Calculated properties

h-BN [P63/mmc], Mg on B's site next to O on N's site, at the measured lattice, charge -1, spin 1/2, about Cs symmetry, nucleus: B with 3 N at 1.48 to 1.51 Å, with the most spin by HSE06 (remark: in a test radical the isotropic part was over 25% off the all-electron value) -> a_iso(¹¹B) 79.6 MHz, ¹¹B anisotropic hyperfine constant b (A∥ = a + 2b) 26.1 MHz
w-aluminum nitride, defect pair of B at the Al position and Ga at the Al position, charge +1, spin 1/2, about C1 symmetry, nucleus: B with 3 N at 1.52 to 1.53 Å, part of the defect, 2.7 Å from the atom with the most spin by PBEsol on HSE06 geometries -> a_iso(¹¹B) 1.12 MHz, ¹¹B anisotropic hyperfine constant b (A∥ = a + 2b) 0.66 MHz, ¹¹B nuclear quadrupole coupling eQV_zz/h 3.43 MHz, net spin within the atom's Voronoi cell 0.003 electrons
alpha-quartz SiO2 [P3221], B on Si's site next to S on O's site, charge +2, spin 1/2, about C1 symmetry, nucleus: B with 3 O at 1.32 to 1.52 Å, part of the defect, 3.53 Å from the atom with the most spin by r²SCAN on HSE06 geometries (remark: in a test radical the isotropic part was over 25% off the all-electron value) -> a_iso(¹¹B) -0.83 MHz, ¹¹B anisotropic hyperfine constant b (A∥ = a + 2b) 0.60 MHz
zinc-blende gallium arsenide, defect pair of B at the Ga position and O at the As position, charge 0, spin 1/2, about C3v symmetry, nucleus: B with 3 As at 2.06 Å, part of the defect and with the most spin by HSE06 (remark: this charge is never the stable one; in a test radical the isotropic part was over 25% off the all-electron value) -> a_iso(¹¹B) 117 MHz, ¹¹B anisotropic hyperfine constant b (A∥ = a + 2b) 31.5 MHz